Simulation summary

Compound	Symmetry	Method	Lowest optical phonon frequency at Γ (imaginary shown as negative) [cm-1]
ordered InSe0.5S0.5	P-6m2	MACE-MPA-0+D3(BJ) (machine-learned potential)	23.74